r2SCAN meta-GGA run on HfPtGe (space group P-62m), (10-10) surface, 11.6 Å film finished: γ_surf = 2.22 J/m²
PET-OMAD-S (machine-learned potential) run on Cd8SSeTe6 (space group R3m), neutral Cd vacancy (site 5 of 8), 48-atom cell, from the pure elements finished: defect formation energy = 2.32 eV
GGA-PBEsol run on CdHg₂Zn₃Te₆ (space group P31m, #157) finished: E_f = -0.28 eV/atom
GGA-PBEsol run on Ni₃CuAl₂ (space group P4/mmm, #123) finished: E_f = -0.46 eV/atom
GGA-PBEsol run on Rb₂ReCl₆ (space group Fm3̄m, #225), (111) slab, 11.5 Å slab (remark: not the ground state) finished: ionization energy = 5.19 eV
MACE-MPA-0 (machine-learned potential) run on Si₄C₃Ge (space group Amm2, #38), neutral Ge vacancy defect (Vac_Ge), 32-atom cell, μ_i = μ_i(pure element) finished: defect formation energy = -0.34 eV
r2SCAN meta-GGA run on LuAl₃C₃ (space group P6₃/mmc, #194), neutral Al vacancy defect (Vac_Al) (3-fold site), 56-atom cell, μ_i = μ_i(pure element) finished: defect formation energy = 5.50 eV
HSE06 hybrid DFT run on GeSiCSn (space group Pmm2, #25) finished: computed band-gap energy = 0.00 eV
GGA-PBEsol run on SrCaAuAg, (110) slab, around 8 angstroms thick, outermost silver swapped out for copper finished: average nearest-neighbor distance = 3.064 Å, out-of-plane distance between the outermost atoms = 5.449 Å, nearest-neighbor distance between a substituted site and the rest of the film = 2.944 Å
GGA-PBEsol run on Ga3PAs2 (space group Pm), neutral As vacancy (site 1 of 4), 24-atom cell, from the pure elements finished: defect formation energy = 2.94 eV
r2SCAN+SOC run on Ba₂Au₃Sn₄Ge (space group P4̄m2, #115) finished: density of electronic states g(E) within roughly 0.4 eV on either side of the Fermi level = 0.355 states/eV per atom
mBEEF run on Mg₂Ga₂Al₃ (space group C2/m, #12), (100) slab, 9.5 Å slab finished: WF = 4.18 eV
GGA-PBEsol run on ZnHgGeTe₄ (space group C2, #5) finished: average distance between Zn and its 4 nearest neighbours = 2.673 Å
r2SCAN+SOC run on Ta₂AuAl (space group I4/mmm, #139), (100) slab, 9.7 Å slab finished: WF = 4.26 eV
r2SCAN meta-GGA run on Y₂PtNi₃Si₄ (space group P4̄m2, #115) finished: density of electronic states g(E) within roughly 0.4 eV on either side of the Fermi level = 0.442 states/eV per atom
PET-OMat-S (machine-learned potential) run on PdCoIn4 (space group P4/mmm) finished: G_H = 19.51 GPa, Hill-averaged Young's modulus = 54.05 GPa, elastic modulus C11 = 107.6 GPa, elastic modulus C12 = 65.75 GPa, elastic modulus C13 = 65.89 GPa, elastic modulus C33 = 94.96 GPa